Relaxed structures from a DFT study of one O2 molecule on free-standing monolayer h-BN with a ten-atom hole (two fused rings) whose 8 rim atoms each carry one H; the relaxed defect's two sides differ

They can include metastable forms, forms that only their symmetry keeps from distorting, and reference structures, such as a clean host or a free molecule. Many lattices were held, and may come from another functional. Learned potentials proposed many of the starting structures, and made any amorphous part.

A sheet (43 B, 8 H, 43 N and 2 O atoms, net moment 2 μB), relaxed in r2SCAN+rVV10:
96
Lattice="14.9898 8.6544 0 -14.9898 8.6544 0 0 0 14" pbc="T T F"
H 12.904 8.477 5.85
H -0.887 1.896 5.864
B -1.898 2.531 5.945
B 11.849 9.034 5.933
N -3.138 1.813 5.96
B -4.39 2.536 6.037
N -1.88 3.958 6.025
N 10.623 8.305 6.007
H -2.302 15.262 6.044
H 0.622 3.018 6.095
N -4.379 3.972 6.075
N 0.625 4.025 6.106
B -5.628 4.694 6.131
B -3.128 4.689 6.069
B -0.625 4.692 6.075
N -3.126 6.13 6.109
N -0.629 6.135 6.109
N 9.363 6.133 6.097
B -4.374 6.852 6.143
B -1.876 6.853 6.119
B 0.624 6.853 6.145
B 8.118 6.854 6.115
B 10.614 6.851 6.051
N -1.876 8.294 6.146
N 8.119 8.298 6.103
B 6.87 9.018 6.14
B 9.365 9.02 6.06
N 9.361 10.462 6.071
B 8.112 11.183 6.128
N -4.376 12.616 6.14
B -5.622 13.344 6.134
B -3.129 13.34 6.124
N -3.173 14.757 6.064
N -6.873 3.969 6.157
N 3.13 3.969 6.215
N 5.624 3.971 6.218
B -8.122 4.69 6.215
B 1.874 4.696 6.162
B 4.379 4.696 6.205
B 6.873 4.692 6.179
N -8.117 6.131 6.243
N -5.623 6.133 6.16
N 1.877 6.138 6.162
N 4.375 6.136 6.181
N 6.87 6.134 6.152
B -6.872 6.854 6.21
B 3.124 6.857 6.178
B 5.622 6.856 6.165
N -6.871 8.295 6.222
N -4.374 8.293 6.161
N 0.624 8.295 6.169
N 3.124 8.297 6.188
N 5.622 8.298 6.162
B -5.623 9.015 6.19
B -3.126 9.014 6.156
B -0.626 9.012 6.168
B 1.873 9.015 6.196
B 4.372 9.019 6.188
N -8.118 10.461 6.244
N -5.623 10.457 6.185
N -3.125 10.454 6.162
N -0.626 10.454 6.192
N 1.873 10.456 6.229
N 4.371 10.459 6.214
N 6.868 10.46 6.156
B -6.87 11.181 6.2
B -4.375 11.177 6.163
B -1.876 11.171 6.175
B 0.623 11.172 6.231
B 3.122 11.18 6.245
B 5.619 11.18 6.204
N -6.871 12.623 6.172
N -1.871 12.615 6.169
N 5.623 12.62 6.239
B -0.628 13.31 6.224
H -0.63 14.506 6.229
H 2.113 1.95 6.306
B 3.151 2.545 6.278
N -10.605 6.124 6.333
B -9.365 6.852 6.299
N -9.365 8.297 6.308
B -10.619 9.015 6.349
B -8.12 9.017 6.259
N -10.617 10.468 6.308
B -9.363 11.184 6.257
N 0.617 12.617 6.27
N 3.123 12.619 6.292
B 1.874 13.345 6.325
B 4.374 13.341 6.291
B -11.855 6.845 6.392
N -11.825 8.268 6.419
H -12.696 8.773 6.449
N 1.918 14.763 6.405
H 1.044 15.264 6.43
O 0.32 0.472 8.13
O -0.312 16.732 8.15

A sheet (43 B, 8 H, 43 N and 2 O atoms), relaxed in r2SCAN+rVV10:
96
Lattice="14.9898 8.6544 0 -14.9898 8.6544 0 0 0 14" pbc="T T F"
H 0.62 3.013 5.936
H -0.939 1.892 5.994
N 0.61 4.017 6
B -0.641 4.679 6.093
B 1.863 4.684 6.098
H 2.098 1.93 6.199
B 3.137 2.528 6.222
N -1.899 3.945 6.169
N 3.117 3.953 6.156
B 4.367 4.68 6.223
N -0.644 6.12 6.166
N 1.866 6.124 6.166
N 4.364 6.12 6.239
B -1.89 6.839 6.236
B 0.611 6.839 6.193
B 3.114 6.842 6.23
B -1.934 2.524 6.252
N 5.61 3.955 6.278
B -3.145 4.679 6.267
B 6.861 4.676 6.328
N -5.638 6.117 6.324
N -3.14 6.116 6.259
N 6.861 6.118 6.343
B -6.888 6.837 6.344
B -4.39 6.838 6.298
B 5.614 6.84 6.305
N -6.888 8.278 6.333
N -4.389 8.277 6.314
N -1.889 8.277 6.292
N 0.612 8.278 6.273
N 3.114 8.28 6.29
N 5.615 8.281 6.338
B -8.137 9 6.346
B -5.639 8.998 6.332
B -3.139 8.996 6.33
B -0.638 8.995 6.321
B 1.863 8.998 6.317
B 4.364 9.001 6.336
N -8.134 10.444 6.332
N -10.635 10.45 6.317
B -9.379 11.167 6.307
B -6.885 11.164 6.348
N -4.39 3.959 6.351
B -5.642 4.678 6.356
N -8.132 6.114 6.381
B -9.381 6.835 6.414
B 8.11 6.837 6.421
N -9.383 8.28 6.384
N 8.118 8.281 6.434
B -10.637 8.998 6.41
B 6.866 9 6.392
N -5.639 10.438 6.354
N -3.139 10.434 6.39
N -0.638 10.434 6.409
N 1.861 10.437 6.398
N 4.361 10.441 6.384
N 6.86 10.442 6.408
B -1.89 11.149 6.448
B -4.39 11.156 6.399
B 3.111 11.161 6.422
B 5.61 11.162 6.403
B 8.105 11.165 6.431
N -6.884 12.606 6.365
N 5.61 12.602 6.421
N 8.106 12.606 6.396
B -5.635 13.326 6.436
B 6.855 13.327 6.399
N 9.352 6.116 6.485
N -11.84 8.251 6.531
B 9.366 9.002 6.515
N 9.356 10.447 6.494
B 0.612 11.152 6.453
B 10.591 11.182 6.471
N -4.393 12.593 6.457
N -1.886 12.588 6.548
N 3.11 12.599 6.485
B 4.361 13.322 6.462
N 4.37 14.761 6.476
N -3.139 1.816 6.558
B 10.604 6.829 6.61
N 10.621 8.287 6.648
H -12.712 8.753 6.569
N 0.605 12.593 6.553
B -3.147 13.312 6.555
B -0.642 13.284 6.61
B 1.861 13.324 6.563
N 1.907 14.743 6.632
B 3.12 15.481 6.553
H -0.646 14.474 6.706
N -3.191 14.724 6.65
H 1.034 15.244 6.701
B 11.819 9.063 6.841
H -2.324 15.22 6.787
H -0.621 0.983 7.344
O 12.943 8.373 7.318
O 13.9 9.176 8.064

A sheet (43 B, 8 H, 43 N and 2 O atoms, net moment 2 μB), relaxed in r2SCAN+rVV10:
96
Lattice="14.9898 8.6544 0 -14.9898 8.6544 0 0 0 14" pbc="T T F"
N -3.138 1.812 5.546
H -0.887 1.894 5.474
B -1.898 2.53 5.534
H 12.906 8.475 5.472
B 11.85 9.033 5.534
B -4.391 2.535 5.606
H 0.622 3.018 5.646
N -4.38 3.972 5.635
N -1.881 3.957 5.596
B -3.129 4.689 5.632
B -0.626 4.692 5.639
B 10.613 6.851 5.641
N 10.622 8.304 5.596
B 9.365 9.02 5.633
N 9.36 10.462 5.635
H -2.303 15.261 5.647
N -6.874 3.969 5.705
N 0.624 4.025 5.661
B -5.629 4.693 5.683
B 1.873 4.696 5.719
B 6.872 4.692 5.742
N -5.624 6.132 5.711
N -3.127 6.129 5.669
N -0.63 6.135 5.674
N 1.876 6.138 5.724
N 4.374 6.135 5.741
N 6.869 6.134 5.716
N 9.362 6.133 5.677
B -4.375 6.851 5.701
B -1.877 6.853 5.684
B 0.623 6.852 5.71
B 3.123 6.856 5.74
B 5.621 6.856 5.727
B 8.117 6.854 5.686
N -4.375 8.292 5.725
N -1.877 8.293 5.715
N 0.622 8.294 5.737
N 5.621 8.297 5.724
N 8.119 8.297 5.671
B -5.624 9.014 5.75
B -3.127 9.013 5.727
B -0.627 9.012 5.74
B 4.371 9.018 5.749
B 6.869 9.018 5.701
N -3.126 10.453 5.742
N 6.867 10.459 5.711
B -4.376 11.176 5.742
B 8.111 11.182 5.683
N -6.872 12.623 5.74
N -4.378 12.615 5.726
B -5.623 13.343 5.713
B -3.13 13.339 5.721
N -3.174 14.756 5.663
B 3.15 2.545 5.827
N 3.129 3.969 5.768
N 5.623 3.971 5.772
B -8.123 4.69 5.757
B 4.378 4.695 5.76
N -8.117 6.131 5.782
B -9.366 6.851 5.83
B -6.872 6.853 5.755
N -9.366 8.296 5.839
N -6.872 8.295 5.77
N 3.123 8.297 5.751
B -8.121 9.016 5.802
B 1.872 9.015 5.76
N -10.618 10.467 5.844
N -8.119 10.46 5.793
N -5.624 10.456 5.753
N -0.627 10.453 5.77
N 1.872 10.455 5.791
N 4.37 10.458 5.769
B -9.364 11.184 5.803
B -6.871 11.18 5.763
B -1.877 11.17 5.76
B 0.623 11.171 5.801
B 3.121 11.179 5.801
B 5.619 11.18 5.755
N -1.873 12.614 5.769
N 0.616 12.616 5.842
N 3.122 12.618 5.838
N 5.622 12.619 5.781
B -0.629 13.308 5.828
B 4.374 13.34 5.829
H 2.112 1.95 5.866
N -10.605 6.123 5.86
B -11.855 6.845 5.904
N -11.827 8.267 5.922
H -12.7 8.769 5.941
B -10.62 9.014 5.872
B 1.873 13.344 5.87
H -0.633 14.504 5.869
N 1.917 14.763 5.918
H 1.045 15.268 5.934
O 0.156 17.191 7.374
O 0.443 16.906 8.528

A sheet (43 B, 8 H, 43 N and 2 O atoms, net moment 2 μB), relaxed in r2SCAN+rVV10:
96
Lattice="14.9898 8.6544 0 -14.9898 8.6544 0 0 0 14" pbc="T T F"
O -0.839 16.66 5.705
O -14.865 8.651 6.095
N -11.817 8.265 7.634
H -12.691 8.766 7.597
N 1.926 14.761 7.643
H 1.055 15.267 7.615
H 2.119 1.95 7.74
N -10.597 6.122 7.734
B -11.846 6.843 7.664
B -10.612 9.014 7.715
B 1.881 13.343 7.728
B 3.157 2.544 7.784
N -8.11 6.13 7.842
B -9.358 6.85 7.777
N -9.359 8.295 7.766
B -8.114 9.015 7.818
N -10.61 10.467 7.759
N -8.111 10.46 7.83
N 1.879 10.454 7.833
B -9.356 11.183 7.815
B 0.63 11.171 7.826
B 3.129 11.179 7.822
N 0.624 12.615 7.78
N 3.13 12.617 7.773
N 5.63 12.618 7.843
B -0.621 13.309 7.821
B 4.381 13.339 7.78
H -0.623 14.505 7.806
N -6.867 3.968 7.943
N 3.136 3.968 7.86
N 5.63 3.97 7.857
B -8.115 4.689 7.875
B 1.88 4.694 7.922
B 4.385 4.694 7.87
B 6.879 4.691 7.897
N -5.617 6.132 7.936
N 1.883 6.136 7.915
N 4.381 6.134 7.894
N 6.877 6.133 7.93
B -6.865 6.852 7.879
B -4.368 6.851 7.95
B 0.63 6.851 7.933
B 3.13 6.855 7.895
B 5.628 6.855 7.914
N -6.865 8.294 7.861
N -4.368 8.292 7.921
N -1.87 8.293 7.932
N 0.63 8.293 7.9
N 3.13 8.296 7.881
N 5.628 8.296 7.917
B -5.617 9.014 7.89
B -3.119 9.013 7.919
B -0.619 9.011 7.9
B 1.879 9.014 7.871
B 4.379 9.017 7.886
B 6.876 9.017 7.948
N -5.616 10.456 7.888
N -3.119 10.453 7.904
N -0.62 10.453 7.866
N 4.378 10.458 7.861
N 6.874 10.458 7.935
B -6.863 11.179 7.874
B -4.368 11.176 7.906
B -1.87 11.17 7.883
B 5.626 11.179 7.879
N -6.864 12.622 7.903
N -4.37 12.615 7.929
N -1.865 12.615 7.882
B -5.615 13.343 7.942
B -3.122 13.339 7.94
H 0.63 3.017 8.015
N -4.373 3.971 8.035
N 0.632 4.024 7.995
B -5.622 4.692 7.971
B -3.122 4.689 8.038
B -0.619 4.691 8.026
N -3.119 6.128 7.989
N -0.623 6.134 7.98
N 9.369 6.132 7.989
B -1.87 6.852 7.97
B 8.124 6.853 7.973
B 10.62 6.85 8.039
N 8.126 8.297 7.99
B 9.371 9.019 8.043
N 9.367 10.461 8.038
B 8.118 11.182 7.972
N -3.166 14.756 8.01
H -2.295 15.261 8.029
B -4.384 2.535 8.076
N -1.873 3.957 8.085
N 10.628 8.304 8.1
N -3.132 1.812 8.16
H -0.881 1.895 8.247
B -1.892 2.531 8.17
B 11.853 9.033 8.191
H 12.906 8.475 8.295
